DFT results

RPBE//rev-vdW-DF2 run on surface reaction BH3* → BH2* + H* over Ru(0001) in the presence of 2.5 adsorbed acac groups per nm², 1.59 nm² cell, acac: acetylacetonate (remark: the clean surface's cell may differ in width) finished: energy of the transition state less that on the clean surface, both relative to the gas = 0.08 eV
rev-vdW-DF2 run on the reaction MoBr4* → MoBr3* + Br* on Mo(110) precovered with 8.0 N per nm², 1.12 nm² cell (remark: this method missed its lab check on clean surfaces' barriers; the saddle has no imaginary mode on a rigid slab; the layer rearranges into a higher form than its reference, and a lower one may exist; the clean surface's value is doubtful) finished: energy of the transition state less that on the clean surface, both relative to the gas = 3.30 eV
rev-vdW-DF2 run on Rh(CH2CHCH2)3* → Rh(CH2CHCH2)2(CH2CHCH)* + H* on Rh(111) precovered with 3.2 CH2CHCH2/nm², lateral cell area: 1.57 nm² (remark: this method missed its lab check on clean surfaces' barriers; it binds differently on the clean surface) finished: energy of the transition state less that on the clean surface, both relative to the gas = 1.19 eV
r²SCAN+rVV10//rev-vdW-DF2 run on reaction Al(C2H5)3* → Al(C2H5)2* + C2H5* on Al-terminated RuAl(100) precovered with 4.7 C2H5 per nm², lateral cell area: 1.07 nm² (remark: the same calculation in rev-vdW-DF2 missed its lab check on clean surfaces' barriers; the barrier may be too high, as the path starts above the reactants' lowest state; the layer rearranges into a higher form than its reference, and a lower one may exist; it binds differently on the clean surface) finished: energy of the transition state less that on the clean surface, both relative to the gas = 1.81 eV
RPBE//rev-vdW-DF2 run on decomposition of H2O* to OH* + H* over Al/Ni-terminated NiAl(110) in the presence of preadsorbed atomic oxygen (10.7 atoms/nm²), lateral cell area: 0.94 nm² (remark: the barrier may be too high, as the path starts above the reactants' lowest state; the surface itself rearranges) finished: energy of the transition state less that on the clean surface, both relative to the gas = -0.03 eV
optB88-vdW//rev-vdW-DF2 run on reaction Ti(N(CH3)2)4* → Ti(CH3NCH2)(N(CH3)2)3* + H* on Si-terminated C54-TiSi2(111) precovered with 8.8 Si per nm², lateral cell area: 1.82 nm² (remark: the same calculation in rev-vdW-DF2 missed its lab check on clean surfaces' barriers; the barrier may be far too high, as the path may not begin at the reactant's lowest pose; the search may have missed a lower arrangement of the layer; the clean surface was searched harder than the layer; it binds differently on the clean surface) finished: energy of the transition state less that on the clean surface, both relative to the gas = 0.13 eV
rev-vdW-DF2 run on surface reaction Zn(C2H5)2_ads → Zn(C2H5)_ads + C2H5_ads on Ir(111) with a F precoverage of 11.6 × 10¹⁴ atoms/cm², lateral cell area: 1.03 nm² (remark: this method missed its lab check on clean surfaces' barriers; a reactant or product has no intact minimum; further bonds break past the saddle; it binds differently on the clean surface) finished: energy of the transition state less that on the clean surface, both relative to the gas = -0.90 eV
rev-vdW-DF2 run on the reaction MoO2Cl2* → MoOCl2* + O* on Si-terminated tetragonal MoSi2(112) precovered with 7.3 O per nm², 1.24 nm² cell (remark: this method missed its lab check on clean surfaces' barriers; the layer has a lower arrangement that the search missed; the surface itself rearranges; may include a further rebuilding of the surface; only an estimate, as no saddle converged; the clean surface's value is doubtful) finished: energy of the transition state less that on the clean surface, both relative to the gas = -0.51 eV
rev-vdW-DF2 run on the reaction Cu(acac)2* → Cu(acac)* + acac* on Al-terminated θ-CuAl2(001) precovered with 1.6 acac per nm², 1.83 nm² cell, acac: acetylacetonate (remark: this method missed its lab check on clean surfaces' barriers; the barrier may be far too high, as the path may not begin at the reactant's lowest pose; the saddle has no imaginary mode on a rigid slab; the surface itself rearranges; the clean surface's value is doubtful; it binds differently on the clean surface) finished: energy of the transition state less that on the clean surface, both relative to the gas = 0.87 eV